DFT results

Q: What does HSE06 give for orthorhombic TiV6Mo5 (010) (Cmmm, #65) (film thickness 19.4 Å)?
A: The calculated E_gap is 0.0 eV.

Task: estimate the PET-OMat-S (machine-learned potential) result for rhombohedral In2MnMoO6 (R3, #146).
Answer: mean atomic volume 13 Å^3/atom

Q: What does r2SCAN-L give for Pb replacing In in cubic Zr6PdIn (Pm-3, #200) (1 out of 4)?
A: The density of states N(E) averaged over approximately EF ± 0.4 eV is 1.058 states/eV per atom.

Task: estimate the HSEsol result for the (11-20) surface of Li2UN2 (P-3m1) (3.4 Å film) (remark: doubtful).
Answer: electron affinity (EA) 2.2 eV

Q: What does PBEsol give for the (010) surface of Cs4RhO4 (C2/m) (6.6 Å film)?
A: The ionisation energy is 1.7 eV.

Q: What does HSE06 give for double perovskite Ba2CaReO6 (100) (I4/m, #87) (film thickness 8.8 Å)?
A: The density of states N(E) averaged over approximately EF ± 0.2 eV is 0.337 states/eV per atom.

Task: estimate the r2SCAN result for tetragonal ordered KLiS0.5Se0.5 (P4mm, #99).
Answer: unit-cell parameter a 4.404 angstrom and c-axis length 7.094 angstrom

Task: estimate the HSE06 result for hexagonal CaMg3 (10-10) (P63/mmc, #194) (film thickness 11.7 Å) (remark: doubtful: it includes the strain energy of another functional's geometry).
Answer: specific surface energy 0.6 J/m^2

Task: estimate the PBEsol result for tetragonal MnNiP (001) (P4/nmm, #129) (film thickness 11.6 Å).
Answer: density of states N(E) averaged over approximately EF ± 0.2 eV 0.670 states/eV per atom, spin polarization near the Fermi level -16.47 % and largest single-site spin moment (m_max) 3.080 μ_B

Q: What does HSE12s give for tetragonal Ga2Sn2Bi (P4/mbm, #127)?
A: The density of states N(E) averaged over approximately EF ± 0.2 eV is 0.445 states/eV per atom.

Task: estimate the HSE06 result for hexagonal LaYO3 (10-11) (P6/mmm, #191) (film thickness 8.1 Å).
Answer: calculated smallest direct gap 3.722 eV

Task: estimate the r2SCAN result for rhombohedral Mg4YCu2 (10-11) (R-3m, #166) (film thickness 8.1 Å).
Answer: specific surface energy 1.0 J/m^2

Q: What does HSEsol give for hexagonal Zr2InN (P63/mmc, #194)?
A: The calculated E_gap is 0.0 eV.

Q: What does HSE06 give for hexagonal RuO3 (P6322, #182)?
A: The density of states N(E) averaged over approximately EF ± 0.4 eV is 0.313 states/eV per atom.

Task: estimate the M08-HX result for orthorhombic Na3AsS4 (Pmn21, #31).
Answer: 50th-percentile optical transition energy 10.37 eV

Task: estimate the HSE06 result for Be replacing Ga in zincblende GaSb (F-43m, #216) (1 out of 16) (remark: doubtful: it includes the strain energy of another functional's geometry).
Answer: ΔE_sub 0.9 eV

Q: What does r2SCAN give for MnGa3 (Fmmm)?
A: The calculated E_gap is 0.0 eV.

Q: What does HISS give for a neutral vacant Hf site in trigonal HfNbCSn (P-3m1, #164) (32-atom simulation cell)?
A: The density of states N(E) averaged over approximately EF ± 0.4 eV is 0.296 states/eV per atom.

Q: What does r2SCAN+D3(BJ) give for a neutral Ag vacancy (next to 12 Ag) in Ag7Al (C2/m) (32-atom cell)?
A: The density of states N(E) averaged over approximately EF ± 0.4 eV is 0.281 states/eV per atom.

Task: estimate the TASK result for Na replacing Sn in rutile SnO2 (Na doping level: 12.5%).
Answer: net spin magnetisation per cell 3 μ_B and largest single-site spin moment (m_max) 0.515 μ_B

Q: What does PBEsol give for MgLaCd (Cmcm)?
A: The calculated E_gap is 0.0 eV.

Q: What does r2SCAN+SOC give for Cu replacing Sc in rocksalt ScS (1 out of 16) (remark: doubtful)?
A: The ΔE_sub is 2.7 eV.

Task: estimate the PET-OMAD-S (machine-learned potential) result for tetragonal Ru4RhPt3 (110) (P4mm, #99) (film thickness 7.6 Å).
Answer: specific surface energy 2.7 J/m^2

Task: estimate the HSE12 result for the (101) surface of Sc2BiO2 (I4/mmm) (3.5 Å film).
Answer: vacuum work function 3.8 eV